With vdW-DF-cx, we obtain for Ba4AlFeNb2O12 (Amm2, No. 38) (+1.5% [010] uniaxial strain) a largest spin moment on one atom of 3.899 μB. Calculations on Ga6AlSb7 (Imm2, No. 44) ((001) biaxial strain, ε = -0.5%) with PBEsol (remark: doubtful: the gap is so narrow that the bands may be inverted) yield a hole mass (harmonic mean over directions) of 0.040 m_e. Calculations on SnAl2 (Immm, No. 71) ((010) biaxial strain, ε = +1.6%) with PBE yield a longest distance from Al to its first shell of neighbours of 3.269 Å and a strain normal to the (010) plane of -1.726 %. Calculations on cubic sodium tungstate (-4.5% strain along the [111] axis, no transverse cell relaxation) with PBEsol (remark: doubtful) yield a hole mass (harmonic mean over directions) of 4.334 m_e.